First-principles data

## a free-standing (0001) film of 7 cation layers cut from wurtzite (P63mc) ZnO, bare
r²SCAN+rVV10 results
remark: not checked against measurements
avg. O bond length (O CN = 4, positive polar face): 1.96 Å
average Bader charge of O_4c on the P+ surface: -1.28 e

## freestanding ZrO₂ membrane with (111) faces and 5 cation layers, derived from the monoclinic P21/c polymorph, F substituted for O at 2 F per O, 2 O replaced per 49 Å² on each face
r²SCAN+rVV10 results
remark: not checked against measurements
⟨d_M–O⟩ for surface μ_4-O: 2.20 Å
average Bader charge on surface O atoms bonded to 4 cations: -1.35 e

## vacuum-separated Hf₀.₅Zr₀.₅O₂ (010) slab containing 6 cation planes and constructed from the non-centrosymmetric orthorhombic structure (space group Pca2_1), polarization along c, alternating Hf and Zr planes, 1 O replaced by NH per 27 Å² cell on each surface
r²SCAN+rVV10 results
remark: not checked against measurements; sensitive to the arrangement of H
average bond length d_avg of O coordinated to 4 metal atoms at the surface with lower E_vac: 2.20 Å
Bader charge averaged over O sites bound to 4 cations on the face of lower vacuum level: -1.35 e

## freestanding HfO₂ membrane with (111) faces and 5 cation layers, derived from the monoclinic P21/c polymorph, 1 NH₃ adsorbed on each surface per 49 Å² cell
r²SCAN+rVV10 results
remark: not checked against measurements
⟨d_M–O⟩ for surface μ_4-O: 2.20 Å
average Bader charge on surface O atoms bonded to 4 cations: -1.34 e